DFT results

Task: estimate the optB88-vdW//rev-vdW-DF2 result for Al(acac)Cl adsorbed on Al/Co-terminated CoAl(110) (acac: acetylacetonate) (remark: the same calculation in rev-vdW-DF2 missed its lab check; the program warned about an electronic state).
Answer: energy of formation from Al(s), CH4(g), H2O(g), HCl(g) and H2(g) 0.05 eV

Task: estimate the RPBE//rev-vdW-DF2 result for the H-transfer step from adsorbed CH3N(CH2)CH3 to the Pt(111) surface, CH3N(CH2)CH3* → CH3N(CH2)CH2* + H* (remark: not checked against measurements).
Answer: ΔE of reaction with adsorbates at infinite separation 0.02 eV